At the AM05 level, the (110) Ca2Ta2O7 surface [C2/m] (film thickness 5.4 Å) shows a calculated Eg of 4.06 eV.

At the r²SCAN level, VMoGe4 [Cmme] shows a cell length a of 4.654 Å, a b of 8.194 Å, a cell parameter along the c axis of 9.297 Å, a crystallographic density Dx of 8.195 g/cm³, a mean distance to the closest neighbouring atom of 2.653 Å and a mean Ge–neighbor distance (10 nearest neighbors) of 2.709 Å.

According to GGA-PBEsol, Ga substituting for Sn (site 5 of 7) in Ni6Sn7Bi [Pm] (1 in 14) has an energy of substitution of 0.12 eV.

According to r²SCAN, the (11-20) ordered Cs0.5Na2.5Bi surface [P3m1] (film thickness 5.4 Å) has an electron affinity (EA) of 2.19 eV.